Within r2SCAN+rVV10, C$_{6}$H$_{16}$CoN$_{10}$O$_{8}$ in P$\bar{1}$, #2 is found to have a mean Bader charge (Co) of 1.46 e, a mean Bader charge (C) of 1.25 e, a mean Bader charge (O) of -1.26 e, a mean Bader charge (N) of -0.64 e and a mean Bader charge (H) of 0.47 e.

K$_{5}$Mn$_{2}$S$_{6}$ in C2/c, #15 was studied in r2SCAN+rVV10, where its mean Bader charge (K) equals 0.82 e, its mean Bader charge (Mn) equals 1.19 e and its mean Bader charge (S) equals -1.08 e.

Within DFT-r2SCAN, CaRuO$_{4}$ in I4$_{1}$/amd, #141 is found to have a mean Bader charge (Ca) of 1.66 e, a mean Bader charge (Ru) of 2.12 e and a mean Bader charge (O) of -0.94 e.

Within DFT-r2SCAN, Mg$_{2}$AgAu$_{3}$ in P4/mmm, #123 is found to have a mean Bader charge (Mg) of 1.63 e, a mean Bader charge (Ag) of 0.14 e and a mean Bader charge (Au) of -1.13 e.

Within DFT-r2SCAN, Pd$_{2}$Au$_{8}$Sn in C2/m, #12 is found to have a mean Bader charge (Pd) of 0.07 e, a mean Bader charge (Au) of -0.13 e and a mean Bader charge (Sn) of 0.92 e.

PtInAl in Pnma, #62 was studied in DFT-r2SCAN, where its mean Bader charge (Pt) equals -2.57 e, its mean Bader charge (In) equals 0.66 e and its mean Bader charge (Al) equals 1.91 e.

Within DFT-r2SCAN, Pd$_{9}$Sn$_{2}$Te in P4/mmm, #123 is found to have a mean Bader charge (Pd) of -0.23 e, a mean Bader charge (Sn) of 0.87 e and a mean Bader charge (Te) of 0.28 e.

Within DFT-r2SCAN, TiV$_{4}$Cr in P2$_{1}$/m, #11 is found to have a mean Bader charge (Ti) of 0.89 e, a mean Bader charge (V) of -0.05 e and a mean Bader charge (Cr) of -0.70 e.